Calculations on gaseous CoCp(chd) (name: (1,3-cyclohexadiene)(cyclopentadienyl)cobalt) with r2SCAN-D4//ωB97X-D3(BJ) (remark: not checked against measurements; the double hybrid and the other functionals disagree) yield a first vertical ionization energy of 6.67 eV, an adiabatic ionization energy (AIE) of 6.31 eV, an EA_ad of -0.09 eV and a first VDE of the corresponding monoanion of 0.27 eV. With B2GP-PLYP-D3(BJ)//ωB97X-D3(BJ), we obtain for gaseous Zr(NMe2)3(O2CH) (name: tris(dimethylamido)(formato)zirconium) (remark: not checked against measurements) a first vertical ionization energy of 7.74 eV and an adiabatic ionization energy (AIE) of 6.85 eV. With ωB97M-V//ωB97X-D3(BJ), we obtain for gaseous ScCl3(NMe3) (name: trichloro(trimethylamine)scandium) (remark: not checked against measurements) a first vertical ionization energy of 10.83 eV, an adiabatic ionization potential (cation consists of loosely bound fragments) of 9.22 eV, an EA_ad of 0.54 eV and a first VDE of the corresponding monoanion of 1.20 eV. Calculations on gaseous SnMe3(SMe) (name: (methanethiolato)trimethyltin) with CCSD(T)//ωB97X-D3(BJ) (remark: not checked against measurements) yield a first vertical ionization energy of 8.45 eV and an adiabatic ionization energy (AIE) of 8.14 eV. Calculations on gaseous ZnMe(tBu) (name: (tert-butyl)(methyl)zinc) with CCSD(T)//ωB97X-D3(BJ) yield a first vertical ionization energy of 8.43 eV. With B2GP-PLYP-D3(BJ)//ωB97X-D3(BJ), we obtain for gaseous Zr(NCO)(NMe2)3 (name: tris(dimethylamido)(isocyanato)zirconium) (remark: not checked against measurements) a first vertical ionization energy of 8.17 eV, an adiabatic ionization energy (AIE) of 7.30 eV, an EA_ad of -0.11 eV and a first VDE of the corresponding monoanion of 0.67 eV. With CCSD(T)//ωB97X-D3(BJ), we obtain for gaseous SbCl3(PMe3) (name: trichloro(trimethylphosphine)antimony) (remark: not checked against measurements) a first vertical ionization energy of 8.77 eV, an adiabatic ionization potential (cation consists of loosely bound fragments) of 7.75 eV, an EA_ad of 1.45 eV and a first VDE of the corresponding monoanion of 2.53 eV. With B2GP-PLYP-D3(BJ)//ωB97X-D3(BJ), we obtain for gaseous BMe2(CH2SiMe3) (name: dimethyl(trimethylsilylmethyl)borane) a first vertical ionization energy of 9.85 eV and an adiabatic ionization energy (AIE) of 8.95 eV. With ωB97M-V//ωB97X-D3(BJ), we obtain for gaseous Cr(CO)4(PH3) (name: tetracarbonyl(phosphine)chromium) (remark: not checked against measurements; the double hybrid and the other functionals disagree) a first vertical ionization energy of 7.39 eV. Calculations on gaseous NbF4(NEtMe) (name: (ethylmethylamido)tetrafluoroniobium) with r2SCAN-D4//ωB97X-D3(BJ) (remark: not checked against measurements) yield a first vertical ionization energy of 9.60 eV, a vertical EA of 0.55 eV, an EA_ad of 1.32 eV and a first VDE of the corresponding monoanion of 1.77 eV. With ωB97M-V//ωB97X-D3(BJ), we obtain for gaseous TeH(hmds) (name: (bis(trimethylsilyl)amido)hydridotellurium) (remark: not checked against measurements) a first vertical ionization energy of 8.03 eV, an adiabatic ionization energy (AIE) of 7.28 eV, an EA_ad of 0.98 eV and a first VDE of the corresponding monoanion of 2.47 eV. With B2GP-PLYP-D3(BJ)//ωB97X-D3(BJ), we obtain for gaseous Ni(Me-amd)2 (name: bis(N,N'-dimethylacetamidinato)nickel) (remark: not checked against measurements; this method's vertical and adiabatic electronic energies are in an impossible order, so at least one is poor) a first vertical ionization energy of 6.41 eV. With B2GP-PLYP-D3(BJ)//ωB97X-D3(BJ), we obtain for gaseous LaCl2(OEt) (name: dichloro(ethoxo)lanthanum) (remark: not checked against measurements) a first vertical ionization energy of 10.19 eV, an adiabatic ionization energy (AIE) of 9.31 eV, a vertical EA of 0.94 eV, an EA_ad of 1.03 eV and a first VDE of the corresponding monoanion of 1.15 eV. With CCSD(T)//ωB97X-D3(BJ), we obtain for gaseous SnCl2(NMe2) (name: dichloro(dimethylamido)tin) (remark: not checked against measurements) a first vertical ionization energy of 8.91 eV, a vertical EA of 2.59 eV, an EA_ad of 3.20 eV and a first VDE of the corresponding monoanion of 3.83 eV. With r2SCAN-D4//ωB97X-D3(BJ), we obtain for gaseous MoF5(hmds) (name: (bis(trimethylsilyl)amido)pentafluoromolybdenum) (remark: not checked against measurements) a first vertical ionization energy of 9.52 eV, a vertical EA of 2.40 eV, an EA_ad of 3.15 eV and a first VDE of the corresponding monoanion of 3.48 eV. Calculations on gaseous VCl3(OEt) (name: trichloro(ethoxo)vanadium) with ωB97M-V//ωB97X-D3(BJ) (remark: not checked against measurements; unsure, as CCSD(T) disagrees) yield a first vertical ionization energy of 9.17 eV, an adiabatic ionization energy (AIE) of 8.72 eV and an EA_ad of 3.47 eV.